ordered Sn0.4Ge0.6S (C2/m) by vdW-DF => volume 24 Å³/atom